{"formula": "hydroxylated α-Al2O3(0001) surface with 15.3 bridging OH groups per nm²", "case": "band of the umbrella of CH3 bonded to Al (the lower in wavenumber of 2 such; one mode per cell) at the reacting site after the step O-SiMe3* + Al2Me6 → O-Al2Me5* + SiMe4 (earlier: SiMe3(NMe2) binds at O-H and loses NMe2 as HNMe2), cell area 1.4 nm²", "xc": "PBEsol", "remark": "not checked against measurements; the product may have lower forms", "IR intensity per cell with the field normal to the surface [km/mol]": 29}
{"formula": "alpha-cristobalite SiO2 (101) surface carrying 4.9 × 10¹⁴ single silanols/cm²", "case": "band of the Si-O stretch of OH bonded to Hf and Si (one mode per cell) at the reacting site after the step O-Hf(OMe)3* + H2O → O-Hf(OH)(OMe)2* + MeOH (earlier: Hf(OMe)4 monomer binds at O-H and loses OMe as MeOH), cell area 1.6 nm²", "xc": "rev-vdW-DF2", "remark": "not checked against measurements; the product may have lower forms", "IR intensity per cell with the field normal to the surface [km/mol]": 56}
{"formula": "adsorbate-free β-Si3N4(0001) surface", "case": "band of the N-C stretch of CH2 bonded to C and N (the 4th highest in wavenumber of 4 such; one mode per cell) at the reacting site after the step Hf(NEtMe)4 → Hf(NEtMe)3* + NEtMe*, cell area 1.5 nm²", "xc": "PBEsol", "remark": "not checked against measurements; the product may have lower forms; rough, from few k-points", "IR band intensity per simulation cell (sum over both field directions parallel to the surface) [km/mol]": 10}
{"formula": "clean Si(001)-2×1", "case": "band of the wag of SiH2 bonded to C and Ge (mixed with the rock of CH3 bonded to Si; Si-C stretch of CH3 bonded to Si; one mode per cell) at the reacting site after the step SiH3CH3(g) → SiH2CH3* + H* (at the two atoms of one dimer (bare Si and bare Ge)), 2.4 nm² cell", "xc": "rev-vdW-DF2", "remark": "not checked against measurements; the product may have lower forms", "IR intensity per cell with the field normal to the surface [km/mol]": 8.0}